DFT results

compound, system, functional, remark, result
amorphous In-Ga-Zn oxide (In:Ga:Zn = 2:3:1), "Zn atom (bonded to 4 O; 2.50 Å from the defect) at interstitial H (charge -1; as a hydroxyl; nearest metals Zn at 2.4 Å, Zn at 2.5 Å, In at 2.6 Å, Ga at 2.9 Å and Ga at 3.3 Å)", LAK on r²SCAN geometries, "such values missed their lab check; a learned potential made the glass; metals trap two of the electrons, and in HSE06 such forms are almost never as stable as charge +1; includes a lasting rearrangement of the glass", QCC C_Q for Zn-67 -17.4 MHz
amorphous ternary oxide containing indium and zinc in a mole ratio of 1 to 5, "Zn atom (neighbours O at 1.98, 1.98 and 2.00 Å; H at 1.69 Å; nearest metal Zn at 2.92 Å; 1.69 Å from the defect) at an O vacancy holding two H (charge +2; as one H on metal and a hydroxyl; the missing O was bonded to 2 In and 2 Zn; nearest metals Zn at 1.9 Å, Zn at 1.9 Å, In at 2.6 Å, In at 2.9 Å and Zn at 3.3 Å)", HSE06 on r²SCAN geometries, such values missed their lab check; a learned potential made the glass, QCC C_Q for Zn-67 6.7 MHz; EFG asymmetry parameter η 0.31
amorphous oxide with a metal composition of In:Ga:Zn = 2:1:2, "Zn atom (bonded to 4 O; 3.40 Å from the defect) at an O vacancy holding one H (charge +1; as H on metal; the missing O was bonded to 2 In and 1 Ga; nearest metals In at 2.0 Å, Ga at 2.0 Å, In at 2.1 Å, Ga at 3.2 Å and Zn at 3.6 Å)", LAK on r²SCAN geometries, such values missed their lab check; a learned potential made the glass; includes a lasting rearrangement of the glass, QCC C_Q for Zn-67 -20.6 MHz
amorphous In-Zn oxide (In:Zn = 1:3), "Zn atom (bonded to 4 O; 3.73 Å from the defect) at an O vacancy holding two H (charge 0; as two H on metals; the missing O was bonded to 4 Zn; nearest metals Zn at 1.7 Å, Zn at 2.0 Å, Zn at 2.5 Å, Zn at 3.1 Å and Zn at 3.4 Å)", LAK on r²SCAN geometries, such values missed their lab check; a learned potential made the glass; includes a lasting rearrangement of the glass, QCC C_Q for Zn-67 -11.5 MHz
amorphous In-Ga-Zn oxide (In:Ga:Zn = 2:1:3), "Zn atom (bonded to 4 O; 3.86 Å from the defect) at an O vacancy holding two H (charge 0; as two H on metals; the missing O was bonded to 3 In and 1 Zn; nearest metals In at 2.0 Å, In at 2.1 Å, Zn at 2.5 Å, In at 2.6 Å and Zn at 3.2 Å)", LAK on r²SCAN geometries, such values missed their lab check; a learned potential made the glass, QCC C_Q for Zn-67 23.5 MHz
amorphous ternary oxide containing gallium and zinc in a mole ratio of 5 to 1, "Zn atom (neighbours O at 1.99, 2.01, 2.04, 2.06 and 2.36 Å; nearest metal Ga at 2.97 Å; 3.09 Å from the defect) at interstitial H (charge +1; as a hydroxyl; nearest metals Ga at 2.4 Å, Ga at 2.4 Å, Ga at 2.5 Å, Ga at 2.9 Å and Zn at 3.1 Å)", HSE06 on r²SCAN geometries, such values missed their lab check; a learned potential made the glass, QCC C_Q for Zn-67 12.0 MHz; EFG asymmetry parameter η 0.23
amorphous ternary oxide containing gallium and zinc in a mole ratio of 1 to 5, "Zn atom (neighbours O at 1.91, 2.02 and 2.03 Å; H at 1.70 Å; nearest metal Zn at 2.79 Å; 1.7 Å from the defect) at an O vacancy holding two H (charge 0; as two H on metals; the missing O was bonded to 1 Ga and 3 Zn; nearest metals Ga at 1.8 Å, Zn at 2.0 Å, Zn at 2.7 Å, Zn at 2.8 Å and Zn at 3.1 Å)", LAK on r²SCAN geometries, such values missed their lab check; a learned potential made the glass, QCC C_Q for Zn-67 18.6 MHz; EFG asymmetry parameter η 0.68
amorphous InGaZnO4, "Zn atom (bonded to 4 O; 3.21 Å from the defect) at an O vacancy with one H 3.5 Å away (charge -1; as H on metal; the missing O was bonded to 3 In and 1 Zn; the metals nearest to the vacant site are Zn at 1.5 Å, Zn at 1.7 Å, Zn at 1.8 Å, Zn at 2.4 Å and Zn at 3.2 Å)", HSE06 on r²SCAN geometries, "such values missed their lab check; a learned potential made the glass; metals trap two of the electrons, and in HSE06 such forms are almost never as stable as charge +1; includes a lasting rearrangement of the glass", QCC C_Q for Zn-67 21.2 MHz
amorphous oxide with a metal composition of In:Ga:Zn = 5:1:6, "Zn atom (bonded to 5 O; 2.80 Å from the defect) at an O vacancy holding one H (charge +1; as H on metal; the missing O was bonded to 1 In and 2 Zn; nearest metals Zn at 1.9 Å, Zn at 2.0 Å, In at 2.3 Å, Zn at 2.8 Å and Zn at 3.1 Å)", LAK on r²SCAN geometries, "such values missed their lab check; a learned potential made the glass; includes a lasting rearrangement of the glass; the sign means little, as η is near 1", QCC C_Q for Zn-67 23.3 MHz
amorphous In-Ga-Zn oxide (In:Ga:Zn = 1:3:2), "Zn atom (bonded to 4 O; 3.30 Å from the defect) at an O vacancy (charge +2; the missing O was bonded to 1 In and 2 Ga; nearest metals In at 2.2 Å, Ga at 2.4 Å, Ga at 2.8 Å, Ga at 2.9 Å and Zn at 3.0 Å)", r2SCAN, such values missed their lab check; a learned potential made the glass, QCC C_Q for Zn-67 26.7 MHz; EFG asymmetry parameter η 0.66
amorphous oxide with a metal composition of In:Ga:Zn = 5:1:3, "Zn atom (bonded to 4 O at 1.89 to 2.12 Å), quenched, defect-free, sample ID 5", r²SCAN with semicore states, "such values missed their lab check; a learned potential made the glass; the sign means little, as η is near 1", QCC C_Q for Zn-67 -23.7 MHz
amorphous oxide with a metal composition of In:Ga:Zn = 3:1:1, "Zn atom (bonded to 4 O at 1.93 to 2.05 Å), quenched, defect-free, sample ID 7", LAK on r²SCAN geometries, such values missed their lab check; a learned potential made the glass, QCC C_Q for Zn-67 -20.0 MHz
amorphous In-Ga-Zn oxide (In:Ga:Zn = 1:1:2), "Zn atom (with a share of the trapped electrons; neighbours O at 2.03 and 2.06 Å; H at 1.72 Å; nearest metal Zn at 2.42 Å; 1.52 Å from the defect) at an O vacancy with one H 2.4 Å away (charge -1; as H on metal; the missing O was bonded to 1 In, 1 Ga and 2 Zn; the metals nearest to the vacant site are Zn at 1.5 Å, Zn at 1.6 Å, In at 2.0 Å, Ga at 3.0 Å and Ga at 3.6 Å)", LAK on r²SCAN geometries, "such values missed their lab check; a learned potential made the glass; it may ionize in a larger cell; metals trap two of the electrons, and in HSE06 such forms are almost never as stable as charge +1; includes a lasting rearrangement of the glass", QCC C_Q for Zn-67 -13.0 MHz; EFG asymmetry parameter η 0.46
amorphous Ga-Zn oxide (Ga:Zn = 1:1), "Zn atom (bonded to 4 O; 2.80 Å from the defect) at an O vacancy (charge +2; the missing O was bonded to 1 Ga and 3 Zn; nearest metals Ga at 2.2 Å, Zn at 2.7 Å, Zn at 2.8 Å, Zn at 2.8 Å and Zn at 3.1 Å)", r2SCAN, such values missed their lab check; a learned potential made the glass; includes a lasting rearrangement of the glass, QCC C_Q for Zn-67 -12.9 MHz; EFG asymmetry parameter η 0.73
amorphous In-Zn oxide (In:Zn = 1:2), "Zn atom (bonded to 4 O at 1.95 to 2.02 Å) (the higher in coupling of 2 such), defect-free, quenched sample 7", LAK on r²SCAN geometries, such values missed their lab check; a learned potential made the glass, QCC C_Q for Zn-67 9.8 MHz
amorphous oxide with a metal composition of In:Ga:Zn = 2:1:1, "Zn atom (bonded to 4 O at 1.93 to 2.02 Å), quenched, defect-free, sample ID 8", LAK on r²SCAN geometries, such values missed their lab check; a learned potential made the glass, QCC C_Q for Zn-67 18.3 MHz